First-principles data

Within HSE06+D3(BJ), C26H10N4O4 [P-1] (remark: doubtful) is found to have an electron effective mass m* of 1.09 m_e.
Within r²SCAN, HgMg2Zn2STe4 [P1] (on the lattice of HgZn2Cd2STe4) is found to have an electron effective mass m* of 0.13 m_e.
AlB4N5 [I-4m2] (-0.5% biaxial strain in the (100) plane) was studied in GFN1-xTB (tight binding) (remark: doubtful), where its electron effective mass m* equals 2.21 m_e.
Li2HgSiS2Se2 [Aem2] was studied in r²SCAN, where its electron effective mass m* equals 0.33 m_e.
Within vdW-DF3-opt2, MgCd2HgS4 [I-42m] (+1.6% uniaxial strain along [100], other dimensions held) is found to have an electron effective mass m* of 0.13 m_e.
Within PBEsol, Cd4Se2STe [P1] (P1 order with 80% unlike pairs) (remark: doubtful: it relaxed to a cell whose proportions differ from the given one's by over 8%) is found to have an electron effective mass m* of 0.06 m_e.
Within HSE06, Ag2CdCl4 [C2/m] is found to have an electron effective mass m* of 0.33 m_e.
Within r²SCAN, MgCd3STe3 [R3m] is found to have an electron effective mass m* of 0.15 m_e.
CrInF6 [R-3] was studied in HLE16, where its electron effective mass m* equals 2.67 m_e.
CsCl-type MgO (at 12 GPa) was studied in LMBJ, where its electron effective mass m* equals 0.39 m_e.
Within PBEsol, Sn3Si2GeN8 [Cm] is found to have an electron effective mass m* of 0.25 m_e.
Within r²SCAN, SrMg2P2O8 [R-3] (on the lattice of SrMg2As2O8) is found to have an electron effective mass m* of 0.43 m_e.
RbKPb2P2 [P3m1] was studied in HSE06, where its electron effective mass m* equals 0.15 m_e.
Within HSE06, CdSiO3 [P21/c] (+2% uniaxial strain along [010]) is found to have an electron effective mass m* of 0.39 m_e.
COTe [R3m] was studied in rVV10, where its electron effective mass m* equals 0.94 m_e.
C4Br2F6Te [C2/c] (on the lattice of C4Cl2F6Te) was studied in AM05, where its electron effective mass m* equals 3.19 m_e.
Within r²SCAN, Cu2AgAsSeS3 [Cm] (remark: doubtful: the gap is so narrow that the bands may be inverted) is found to have an electron effective mass m* of 0.08 m_e.
InGaAlN3 [I212121] was studied in r²SCAN, where its electron effective mass m* equals 0.19 m_e.
Within r2SCAN+rVV10, AlBN2 [Pmm2] is found to have an electron effective mass m* of 0.47 m_e.
Tl2SnF2Cl4 [C2/m] (+2% biaxial strain in the (001) plane, other dimensions held) was studied in r2SCAN+rVV10, where its electron effective mass m* equals 0.86 m_e.
LiNi2IO6 [R3] was studied in r²SCAN, where its electron effective mass m* equals 0.61 m_e.
Within PBEsol, NaLiRaSnS4 [I-4] is found to have an electron effective mass m* of 0.34 m_e.
Cs2AlH5 [P4/mmm] was studied in r2SCAN+SOC, where its electron effective mass m* equals 0.60 m_e.
Within PBEsol, Pb2Y2ZnW2O12 [R-3] (+1% biaxial strain in the (0001) plane) is found to have an electron effective mass m* of 1.62 m_e.